HSE predicts that H replacing O (1-fold site) in alpha-V2O5 [Pmmn] (5% H doping) has a calculated HOMO-LUMO energy gap ΔEHL of 2.021 eV, a net spin magnetic moment per cell of 1 μB and a maximum site-projected spin moment of 0.985 μB. LDA predicts that a neutral As-on-Al antisite (site 1 of 2) in Ga4Al2PAs5 [P1] (24-atom supercell) has a calculated HOMO-LUMO energy gap ΔEHL of 0.000 eV.